Relaxed structures from a DFT study of Au on Al's site at the Al core of the 30° Shockley partial in AlSb (F-43m)

They can include metastable forms and reference structures, such as a clean host or a free molecule. Learned potentials proposed many of the starting structures, and made any amorphous part.

The defect in the perfect supercell (Al287AuSb288, charge -1, net moment 1 μB), relaxed in r2SCAN:
576
Lattice="22.7057 -21.4071 0 22.7057 21.4071 0 0 0 17.4789" pbc="T T T"
Sb 22.705 -18.73 0.001
Al 25.227 -17.84 0.001
Sb 17.659 -15.157 0.001
Sb 25.225 -15.164 0.001
Al 20.182 -14.267 0
Al 27.748 -14.275 0
Sb 12.613 -11.594 0
Sb 20.182 -11.591 0
Sb 27.747 -11.599 0.001
Al 15.135 -10.701 0
Al 22.706 -10.701 -0.001
Sb 15.137 -8.025 0
Sb 22.708 -8.025 -0.001
Al 10.088 -7.136 0
Al 17.66 -7.133 -0.001
Sb 10.091 -4.461 0
Sb 17.663 -4.458 -0.001
Al 5.041 -3.571 0
Al 12.614 -3.568 0
Al 20.187 -3.566 -0.001
Sb 5.044 -0.895 0
Sb 12.615 -0.893 0
Sb 20.186 -0.89 -0.001
Sb 42.891 -0.889 0
Al -0.002 0 0.002
Al 7.567 -0.004 0
Al 15.138 0.003 0
Al 22.71 0.001 -0.001
Sb 7.567 2.671 0
Sb 15.138 2.677 0
Sb 22.706 2.677 0
Sb 30.278 2.669 -0.002
Sb 37.844 2.683 0.002
Al 10.091 3.565 0.001
Al 17.659 3.578 -0.001
Al 25.23 3.567 -0.001
Al 40.366 3.573 0
Sb 10.09 6.237 0
Sb 25.227 6.243 0
Sb 32.796 6.243 0
Al 12.613 7.141 0.003
Al 20.175 7.146 0.001
Al 27.75 7.134 0
Al 35.318 7.136 0
Sb 20.168 9.82 -0.001
Sb 27.748 9.81 0.001
Al 22.692 10.707 0.001
Al 30.27 10.702 0
Al 15.121 10.753 0.023
Sb 15.097 13.402 0.044
Sb 30.271 13.378 0
Al 17.603 14.269 0.022
Al 25.215 14.269 -0.001
Sb 25.225 16.945 0
Al 20.173 17.838 0.004
Al 21.442 -17.838 2.185
Sb 21.442 -15.162 2.185
Sb 29.012 -15.165 2.185
Al 16.397 -14.268 2.185
Al 23.965 -14.271 2.185
Sb 16.397 -11.592 2.185
Sb 23.965 -11.595 2.185
Sb 31.537 -11.598 2.183
Al 11.35 -10.703 2.185
Al 18.921 -10.7 2.185
Al 26.488 -10.705 2.185
Sb 11.351 -8.027 2.185
Sb 18.922 -8.024 2.184
Sb 26.493 -8.029 2.182
Sb 34.069 -8.03 2.18
Al 36.603 -7.151 2.22
Al 13.874 -7.134 2.184
Al 21.446 -7.134 2.183
Al 29.022 -7.143 2.175
Sb 6.305 -4.462 2.185
Sb 13.877 -4.459 2.184
Sb 21.449 -4.458 2.183
Sb 29.031 -4.465 2.177
Sb 36.586 -4.469 2.18
Al 8.828 -3.57 2.185
Al 16.4 -3.566 2.184
Al 23.975 -3.568 2.182
Al 31.566 -3.589 2.158
Al 39.103 -3.572 2.181
Sb 1.262 -0.892 2.186
Sb 8.83 -0.895 2.185
Sb 16.401 -0.891 2.184
Sb 23.972 -0.892 2.183
Sb 31.547 -0.907 2.177
Sb 39.105 -0.892 2.184
Al 3.784 -0.001 2.185
Al 11.353 -0.002 2.185
Al 18.924 0.004 2.184
Al 26.498 -0.004 2.181
Al 34.067 -0.003 2.176
Al 41.625 0 2.184
Sb 3.784 2.675 2.185
Sb 11.354 2.672 2.186
Sb 18.921 2.679 2.183
Sb 26.492 2.673 2.184
Sb 34.059 2.676 2.184
Sb 41.626 2.678 2.185
Al 6.307 3.567 2.185
Al 13.876 3.568 2.186
Al 21.444 3.572 2.185
Al 29.017 3.563 2.182
Al 36.581 3.571 2.185
Sb 13.876 6.24 2.186
Sb 21.44 6.247 2.184
Sb 29.012 6.24 2.185
Sb 36.58 6.247 2.186
Al 8.831 7.136 2.183
Al 16.399 7.136 2.192
Al 23.963 7.137 2.185
Al 31.534 7.135 2.184
Sb 16.393 9.805 2.189
Sb 23.961 9.813 2.184
Sb 31.533 9.811 2.185
Al 11.357 10.704 2.179
Al 18.91 10.711 2.19
Al 26.484 10.702 2.185
Sb 18.922 13.385 2.189
Sb 26.485 13.378 2.183
Al 21.44 14.27 2.192
Al 29.007 14.269 2.184
Sb 21.445 16.947 2.186
Al 23.965 17.838 2.186
Sb 22.705 -18.731 4.37
Al 25.227 -17.84 4.37
Sb 17.658 -15.161 4.37
Sb 25.227 -15.164 4.37
Al 20.18 -14.27 4.37
Al 27.751 -14.272 4.369
Sb 12.612 -11.593 4.37
Sb 20.181 -11.593 4.37
Sb 27.751 -11.596 4.369
Al 15.135 -10.701 4.37
Al 22.704 -10.702 4.37
Al 30.277 -10.705 4.367
Sb 15.136 -8.025 4.369
Sb 22.706 -8.026 4.368
Sb 30.275 -8.03 4.366
Al 10.088 -7.136 4.369
Al 17.66 -7.133 4.369
Al 25.232 -7.136 4.366
Al 32.803 -7.144 4.357
Sb 10.091 -4.461 4.37
Sb 17.663 -4.458 4.369
Sb 25.237 -4.46 4.366
Sb 32.805 -4.466 4.362
Sb 40.366 -4.46 4.37
Al 5.045 -3.569 4.37
Al 12.614 -3.568 4.37
Al 20.187 -3.566 4.368
Al 27.766 -3.573 4.361
Al 35.329 -3.571 4.358
Sb 5.046 -0.893 4.37
Sb 12.616 -0.894 4.37
Sb 20.186 -0.89 4.369
Sb 27.758 -0.896 4.366
Sb 35.321 -0.892 4.366
Sb 42.888 -0.892 4.37
Al -0.002 -0.001 4.37
Al 7.569 -0.001 4.37
Al 15.139 0 4.37
Al 22.71 0.001 4.369
Al 30.285 -0.011 4.361
Al 37.843 -0.001 4.367
Sb 7.569 2.675 4.37
Sb 15.139 2.674 4.37
Sb 22.707 2.677 4.37
Sb 30.277 2.669 4.367
Sb 37.842 2.677 4.369
Al 10.092 3.568 4.37
Al 17.663 3.566 4.372
Al 25.231 3.567 4.369
Al 32.798 3.567 4.367
Al 40.364 3.569 4.369
Sb 10.092 6.243 4.369
Sb 17.662 6.238 4.375
Sb 25.227 6.243 4.37
Sb 32.795 6.244 4.369
Al 12.617 7.137 4.369
Al 20.182 7.138 4.372
Al 27.75 7.133 4.37
Al 35.317 7.137 4.37
Sb 12.615 9.81 4.369
Sb 20.179 9.813 4.372
Sb 27.748 9.81 4.37
Al 15.141 10.701 4.375
Al 22.702 10.703 4.373
Al 30.27 10.703 4.37
Sb 15.144 13.374 4.401
Sb 22.709 13.379 4.375
Sb 30.271 13.379 4.369
Al 17.662 14.268 4.376
Al 25.229 14.27 4.373
Sb 25.229 16.946 4.371
Al 20.18 17.837 4.37
Sb 34.057 -8.029 6.549
Al 29.015 -7.139 6.55
Al 31.546 -3.575 6.549
Al 21.442 -17.839 6.554
Sb 21.442 -15.162 6.554
Sb 29.013 -15.164 6.554
Al 16.396 -14.269 6.554
Al 23.965 -14.271 6.554
Sb 16.396 -11.593 6.554
Sb 23.966 -11.595 6.554
Sb 31.536 -11.596 6.553
Al 11.349 -10.702 6.554
Al 18.919 -10.701 6.554
Al 26.49 -10.704 6.553
Sb 11.351 -8.027 6.555
Sb 18.921 -8.025 6.553
Sb 26.489 -8.028 6.552
Al 13.874 -7.135 6.554
Al 21.445 -7.133 6.553
Al 36.581 -7.136 6.557
Sb 6.308 -4.461 6.555
Sb 13.877 -4.459 6.554
Sb 21.45 -4.457 6.553
Sb 29.019 -4.462 6.551
Sb 36.58 -4.458 6.55
Al 8.83 -3.569 6.555
Al 16.401 -3.567 6.554
Al 23.976 -3.568 6.553
Al 39.104 -3.571 6.554
Sb 1.261 -0.892 6.555
Sb 8.831 -0.893 6.554
Sb 16.401 -0.892 6.555
Sb 23.972 -0.892 6.554
Sb 31.54 -0.897 6.551
Sb 39.103 -0.892 6.554
Al 3.783 -0.001 6.555
Al 11.354 0 6.554
Al 18.926 -0.001 6.556
Al 26.498 -0.004 6.553
Al 34.062 -0.001 6.55
Al 41.625 -0.002 6.554
Sb 3.784 2.675 6.554
Sb 11.354 2.675 6.554
Sb 18.924 2.674 6.558
Sb 26.492 2.673 6.554
Sb 34.058 2.677 6.552
Sb 41.626 2.676 6.554
Al 6.307 3.568 6.554
Al 13.877 3.568 6.555
Al 21.446 3.569 6.556
Al 29.017 3.561 6.553
Al 36.581 3.568 6.554
Sb 13.876 6.242 6.555
Sb 21.443 6.245 6.558
Sb 29.012 6.239 6.554
Sb 36.579 6.246 6.554
Al 8.832 7.136 6.554
Al 16.401 7.133 6.558
Al 23.966 7.135 6.557
Al 31.533 7.136 6.554
Sb 16.399 9.805 6.561
Sb 23.964 9.811 6.559
Sb 31.532 9.812 6.555
Al 11.357 10.704 6.553
Al 18.919 10.705 6.559
Al 26.487 10.701 6.557
Sb 18.926 13.38 6.561
Sb 26.49 13.378 6.558
Al 21.446 14.27 6.559
Al 29.012 14.27 6.556
Sb 21.444 16.947 6.556
Al 23.965 17.838 6.555
Sb 22.704 -18.731 8.739
Al 25.227 -17.84 8.739
Sb 17.658 -15.161 8.739
Sb 25.227 -15.164 8.739
Al 20.18 -14.27 8.739
Al 27.751 -14.272 8.739
Sb 12.612 -11.593 8.739
Sb 20.181 -11.593 8.738
Sb 27.75 -11.597 8.738
Al 15.135 -10.701 8.739
Al 22.704 -10.702 8.738
Al 30.276 -10.705 8.739
Sb 15.137 -8.025 8.739
Sb 22.705 -8.026 8.737
Sb 30.271 -8.03 8.735
Al 10.089 -7.136 8.74
Al 17.66 -7.133 8.739
Al 25.229 -7.136 8.737
Al 32.797 -7.142 8.737
Sb 10.091 -4.461 8.74
Sb 17.663 -4.458 8.739
Sb 25.237 -4.46 8.739
Sb 32.802 -4.464 8.737
Sb 40.364 -4.459 8.741
Al 5.044 -3.569 8.74
Al 12.614 -3.568 8.739
Al 20.188 -3.567 8.739
Al 27.765 -3.573 8.741
Al 35.326 -3.567 8.738
Sb 5.046 -0.893 8.739
Sb 12.616 -0.893 8.739
Sb 20.187 -0.891 8.741
Sb 27.757 -0.896 8.739
Sb 35.319 -0.888 8.736
Sb 42.887 -0.892 8.74
Al -0.003 -0.001 8.74
Al 7.569 -0.001 8.739
Al 15.139 0 8.739
Al 22.711 0 8.74
Al 30.284 -0.01 8.741
Al 37.843 -0.001 8.74
Sb 7.569 2.674 8.739
Sb 15.139 2.674 8.74
Sb 22.708 2.676 8.742
Sb 30.277 2.669 8.739
Sb 37.842 2.678 8.738
Al 10.092 3.568 8.739
Al 17.662 3.569 8.742
Al 25.232 3.566 8.74
Al 32.797 3.569 8.737
Al 40.364 3.569 8.739
Sb 10.092 6.242 8.739
Sb 17.66 6.243 8.745
Sb 25.227 6.242 8.742
Sb 32.795 6.246 8.738
Al 12.616 7.137 8.74
Al 20.18 7.14 8.744
Al 27.751 7.133 8.74
Al 35.318 7.138 8.738
Sb 12.613 9.81 8.74
Sb 20.176 9.815 8.748
Sb 27.749 9.809 8.742
Al 15.137 10.704 8.743
Al 22.7 10.704 8.744
Al 30.271 10.702 8.741
Sb 15.14 13.376 8.718
Sb 22.703 13.38 8.746
Sb 30.272 13.378 8.742
Al 17.658 14.271 8.743
Al 25.225 14.269 8.743
Sb 25.229 16.946 8.74
Al 20.18 17.837 8.74
Al 21.442 -17.839 10.924
Sb 21.442 -15.162 10.923
Sb 29.012 -15.166 10.923
Al 16.397 -14.267 10.923
Al 23.964 -14.271 10.923
Sb 16.397 -11.591 10.924
Sb 23.963 -11.595 10.922
Sb 31.535 -11.598 10.924
Al 11.35 -10.703 10.925
Al 18.921 -10.7 10.924
Al 26.487 -10.705 10.922
Sb 11.352 -8.027 10.925
Sb 18.922 -8.024 10.924
Sb 26.487 -8.029 10.921
Sb 34.056 -8.029 10.915
Al 13.875 -7.134 10.925
Al 21.447 -7.134 10.924
Al 29.013 -7.142 10.923
Al 36.583 -7.138 10.889
Sb 6.305 -4.462 10.925
Sb 13.877 -4.459 10.924
Sb 21.45 -4.458 10.924
Sb 29.028 -4.464 10.925
Sb 36.58 -4.458 10.917
Al 8.828 -3.57 10.924
Al 16.401 -3.566 10.924
Al 23.975 -3.569 10.925
Al 31.563 -3.587 10.941
Al 39.1 -3.57 10.928
Sb 1.262 -0.893 10.924
Sb 8.83 -0.895 10.924
Sb 16.401 -0.891 10.925
Sb 23.972 -0.892 10.925
Sb 31.545 -0.904 10.925
Sb 39.104 -0.89 10.924
Al 3.783 -0.002 10.924
Al 11.353 -0.001 10.924
Al 18.924 0.003 10.926
Al 26.498 -0.004 10.925
Al 34.064 0.004 10.924
Al 41.624 0 10.925
Sb 3.784 2.674 10.923
Sb 11.354 2.672 10.923
Sb 18.922 2.679 10.929
Sb 26.493 2.673 10.925
Sb 34.058 2.681 10.921
Sb 41.626 2.678 10.924
Al 6.307 3.566 10.924
Al 13.877 3.568 10.924
Al 21.445 3.571 10.926
Al 29.017 3.563 10.925
Al 36.581 3.572 10.922
Sb 13.875 6.24 10.924
Sb 21.441 6.247 10.93
Sb 29.013 6.24 10.925
Sb 36.58 6.249 10.923
Al 8.829 7.136 10.925
Al 16.395 7.144 10.928
Al 23.964 7.137 10.927
Al 31.535 7.135 10.925
Sb 16.385 9.817 10.936
Sb 23.961 9.812 10.93
Sb 31.533 9.811 10.925
Al 11.354 10.705 10.928
Al 18.906 10.713 10.931
Al 26.484 10.702 10.927
Sb 18.906 13.389 10.939
Sb 26.485 13.378 10.929
Al 21.431 14.271 10.929
Al 29.007 14.269 10.926
Sb 21.444 16.948 10.925
Al 23.964 17.837 10.924
Sb 22.705 -18.73 13.108
Al 25.227 -17.841 13.108
Sb 17.659 -15.157 13.108
Sb 25.225 -15.165 13.108
Al 20.182 -14.267 13.108
Al 27.748 -14.275 13.108
Sb 12.613 -11.594 13.109
Sb 20.182 -11.591 13.108
Sb 27.745 -11.6 13.106
Al 15.136 -10.701 13.109
Al 22.706 -10.701 13.108
Al 30.269 -10.709 13.109
Sb 15.137 -8.025 13.109
Sb 22.708 -8.025 13.109
Sb 30.276 -8.034 13.101
Al 32.822 -7.174 13.132
Al 10.089 -7.136 13.11
Al 17.661 -7.133 13.109
Al 25.234 -7.137 13.109
Sb 10.091 -4.461 13.109
Sb 17.663 -4.458 13.109
Sb 25.238 -4.46 13.109
Sb 32.837 -4.487 13.115
Sb 40.364 -4.449 13.114
Al 5.041 -3.571 13.11
Al 12.614 -3.567 13.109
Al 20.187 -3.566 13.109
Al 27.767 -3.575 13.111
Al 35.365 -3.575 13.136
Sb 5.044 -0.896 13.109
Sb 12.616 -0.892 13.109
Sb 20.186 -0.89 13.11
Sb 27.76 -0.897 13.109
Sb 35.325 -0.889 13.101
Sb 42.89 -0.888 13.109
Al -0.002 0 13.108
Al 7.567 -0.004 13.109
Al 15.138 0.003 13.109
Al 22.71 0.001 13.109
Al 30.287 -0.01 13.111
Al 37.844 0.007 13.109
Sb 7.567 2.67 13.108
Sb 15.138 2.677 13.11
Sb 22.707 2.677 13.111
Sb 30.278 2.669 13.109
Sb 37.844 2.685 13.106
Al 10.09 3.564 13.108
Al 17.658 3.578 13.113
Al 25.231 3.567 13.11
Al 32.8 3.565 13.11
Al 40.366 3.574 13.108
Sb 10.088 6.236 13.108
Sb 25.227 6.243 13.111
Sb 32.796 6.243 13.109
Sb 17.652 6.253 13.117
Al 12.611 7.137 13.107
Al 20.175 7.145 13.113
Al 27.75 7.133 13.11
Al 35.319 7.137 13.109
Sb 12.604 9.804 13.113
Sb 20.168 9.82 13.118
Sb 27.748 9.81 13.111
Al 22.692 10.706 13.113
Al 30.27 10.702 13.11
Al 15.109 10.757 13.111
Sb 15.072 13.417 13.073
Sb 22.691 13.382 13.117
Sb 30.272 13.378 13.111
Al 17.592 14.278 13.114
Al 25.215 14.269 13.113
Sb 25.224 16.945 13.111
Al 20.176 17.84 13.107
Al 21.452 -17.826 15.294
Sb 21.447 -15.152 15.294
Sb 28.995 -15.185 15.293
Al 16.397 -14.268 15.294
Al 23.97 -14.266 15.294
Sb 16.398 -11.592 15.294
Sb 23.968 -11.591 15.293
Sb 31.499 -11.641 15.293
Al 11.35 -10.703 15.294
Al 18.921 -10.7 15.294
Al 26.492 -10.703 15.293
Sb 34.074 -8.115 15.273
Sb 11.352 -8.027 15.294
Sb 18.922 -8.024 15.294
Sb 26.497 -8.027 15.293
Al 13.874 -7.135 15.294
Al 21.447 -7.134 15.293
Al 29.027 -7.145 15.291
Au 36.565 -7.126 15.316
Sb 6.305 -4.462 15.294
Sb 13.877 -4.459 15.294
Sb 21.449 -4.458 15.293
Sb 29.033 -4.467 15.291
Sb 36.663 -4.449 15.275
Al 8.828 -3.569 15.294
Al 16.4 -3.566 15.294
Al 23.975 -3.569 15.293
Al 31.568 -3.59 15.289
Al 39.12 -3.511 15.295
Sb 1.257 -0.896 15.294
Sb 8.83 -0.894 15.294
Sb 16.401 -0.891 15.294
Sb 23.972 -0.892 15.293
Sb 31.549 -0.907 15.292
Sb 39.131 -0.843 15.293
Al 3.778 -0.008 15.294
Al 11.353 0 15.294
Al 18.923 0.004 15.294
Al 26.498 -0.004 15.293
Al 34.072 -0.008 15.291
Al 41.645 0.028 15.294
Sb 3.776 2.666 15.294
Sb 11.353 2.674 15.294
Sb 18.921 2.679 15.295
Sb 26.493 2.673 15.294
Sb 34.061 2.672 15.293
Sb 41.639 2.7 15.294
Al 6.298 3.552 15.294
Al 13.876 3.574 15.294
Al 21.444 3.573 15.295
Al 29.017 3.563 15.293
Al 36.582 3.569 15.293
Sb 13.872 6.247 15.295
Sb 21.439 6.248 15.296
Sb 29.013 6.24 15.294
Sb 36.58 6.246 15.294
Al 8.811 7.105 15.294
Al 23.963 7.138 15.295
Al 31.535 7.134 15.294
Al 16.387 7.169 15.296
Sb 16.367 9.844 15.301
Sb 23.959 9.813 15.296
Sb 31.533 9.811 15.294
Al 11.306 10.662 15.294
Al 18.892 10.722 15.298
Al 26.483 10.702 15.295
Sb 18.876 13.395 15.301
Sb 26.484 13.378 15.295
Al 21.405 14.27 15.297
Al 29.007 14.27 15.295
Sb 21.435 16.947 15.295
Al 23.956 17.834 15.295
Al 32.841 -7.176 17.437
Al 35.374 -3.591 17.435
Al 30.272 -10.709 17.476
Sb 30.29 -8.034 17.475
Al 25.234 -7.136 17.476
Sb 25.238 -4.46 17.477
Sb 32.841 -4.49 17.461
Sb 40.363 -4.456 17.475
Al 27.767 -3.575 17.472
Sb 27.76 -0.897 17.476
Sb 35.329 -0.901 17.477
Al 30.287 -0.01 17.473
Al 37.846 0.006 17.477
Al 32.8 3.565 17.477
Sb 17.652 6.253 17.476
Sb 12.61 9.808 17.475
Sb 22.691 13.382 17.476
